First-principles data

HSE gives Sr/Si co-substituted wurtzite GaN with cation-site fractions of 25% Sr and 25% Si (0 GPa, Ga24Sr12Si12N48 quasirandom supercell, single configuration) (remark: not checked against measurements; functionals disagree widely) a k_t² of 0.0 %.
DD-r2SCAN predicts that interstitial H in α-quartz GeO2 (P3121) (net spin 0 μB at charge +1 and 1 μB at charge 0) (remark: one charge is never the lowest (negative U); such values missed their lab check) has a vertical photoionisation energy for electron release from charge state 0 of 4.00 eV and a vertical emission energy for radiative hole capture at charge state 0 of 3.82 eV.
r2SCAN with HSE06 band edges predicts that Ru on Ga's site in GaAl3P4 (P-43m) (an ordered alloy) (remark: such peaks were too low in GaN) has a peak photon energy emitted if electron capture by the +1 charge state is radiative of 0.97 eV.
LC-ωPBE-D3(BJ)/SMD//B3LYP-D4 gives the aqueous cleavage of the Ge-O bond of Ge(GeH3)(OH)2-OGeH3 (a cluster model of germanium's native oxide) by HF (3 further explicit waters, etchant at 1 mol/L, associative path) (remark: this method missed its lab check) a maximum Gibbs energy rise from the reactants or any minimum to a later transition state at 25 °C of 58.1 kJ mol⁻¹ and a log₁₀(k_TST/s⁻¹) per bond (25 °C, [etchant] = 1 M) of 2.6.